Simulation summary

r²SCAN+rVV10 gives the removal of one surface atom as Ag(g) on Ag(111) surface carrying 3.5 adsorbed fluorine atoms per nm², with no termination before adsorption (0.86 nm² slab cell) (remark: not checked against measurements; an upper bound) a removal energy (at the easiest site found, with any ligands taken from the surface) of 3.67 eV.

r²SCAN+rVV10 predicts that the reaction Zn-O + HF → Zn-F + H-O of one molecule with one Zn-O bond in amorphous-phase Zn2SiO4 (one representative 2.09 Å Zn–O bond, attacked Zn bonded to 4 O, leaving O bonded to 1 Si and 3 Zn at 89°, 104° and 121° to the bond, before the molecule arrives) (remark: a learned potential made the glass) has a Bader charge of the attacked Zn of 1.33 e and a Bader charge of the leaving O of -1.48 e.